## WRu5Si4 (P4/mmm)
rev-vdW-DF2 results
ΔE_f: -0.4 eV atom⁻¹

## CuHg2AlTe3Se (Pc)
r2SCAN results
ΔE_f: -0.3 eV atom⁻¹